At the r2SCAN meta-GGA level, Cl_Si at the coherent C54-TiSi2(001)/O-terminated SiO2(0001) (α-quartz) interface (one solute atom per 0.59 nm², matched at 1:1 surface cells, rotated by 0.1°, SiO2 strained by -2.9% and -3.4%, with a the shortest axis and c the longest) (remark: not checked against measurements; an idealized interface, with no sites tried inside the SiO2) shows an E_seg at the most stable segregation site, relative to a substitutional site in bulk TiSi2 (negative if bound) of -2.13 eV.

At the RPBE level, Si on the Ti site at the (011) twin boundary in C54 TiSi2 (one antisite atom per 1.13 nm², with a the shortest axis and c the longest) (remark: not checked against measurements) shows an E_seg at the most stable segregation site, relative to a substitutional site in bulk TiSi2 (negative if bound) of -0.79 eV.

At the RPBE level, B substituting for Si at the coincidence interface of C54 TiSi2(001) with Ta-terminated WC-type TaN(0001) (one solute atom per 1.38 nm², matched at 7:19 surface cells, rotated by 4.2°, TaN strained by -1.2% and -1.8%, with a the shortest axis and c the longest) (remark: not checked against measurements; an idealized interface, with no sites tried inside the TaN) shows an E_seg at the most stable segregation site, relative to a substitutional site in bulk TiSi2 (negative if bound) of -1.21 eV.

At the DFT (PBEsol) level, Sb substituting for Si at the coincidence interface of C54 TiSi2(001) with Si-terminated 3C-SiC(111) (one solute atom per 0.59 nm², matched at 3:7 surface cells, rotated by 10.7°, SiC strained by 1.6% and 1%, with a the shortest axis and c the longest) (remark: not checked against measurements; an idealized interface, with no sites tried inside the SiC) shows an E_seg at the most stable segregation site, relative to a substitutional site in bulk TiSi2 (negative if bound) of -0.05 eV.

At the r2SCAN meta-GGA level, As substituting for Si at the coincidence interface of C54 TiSi2(001) with Ti-terminated TiN(111) (substituting for Si 1.2 Å from the interface plane, one solute atom per 1.38 nm², matched at 7:19 surface cells, rotated by 4.2°, TiN strained by -3.1% and -3.6%, with a the shortest axis and c the longest) (remark: not checked against measurements; an idealized interface, with no sites tried inside the TiN; may not be fully relaxed; the host has moments that may be an artifact; the interface was relaxed in a higher electronic state) shows a segregation energy relative to a substitutional site in bulk TiSi2 (negative = favorable segregation) of -0.19 eV.

According to rev-vdW-DF2, Cl substituting for Ti at the coincidence interface of C54 TiSi2(001) with two sheets of graphene (one solute atom per 0.59 nm², matched at 1:4 surface cells, rotated by 0.1°, graphene strained by -2.8% and -3.4%, with a the shortest axis and c the longest) (remark: not checked against measurements; an idealized interface, with no sites tried inside the graphene; the solute relaxes over 1 Å off that site) has an E_seg at the most stable segregation site, relative to a substitutional site in bulk TiSi2 (negative if bound) of -4.48 eV.